Computed values

With SOGGA, we obtain for Ag$_{3}$Sr [P6$_{3}$/mmc] an energy relative to the R-3m phase of -17.59 meV/atom.